DFT results

## pristine Ni(111), ordered monolayer of the carboxylic acid C5H10O2 (R-COOH → RCOO* + ½ H2, R = butyl), grafting density 4.81 molecules/nm², 1 per simulation cell
r²SCAN+rVV10 on rev-vdW-DF2 geometries results
remark: not checked against measurements; uncertain by about 0.2 μB
adsorption-induced change in the spin magnetic moment of the ferromagnetic slab: 0.0 μB per molecule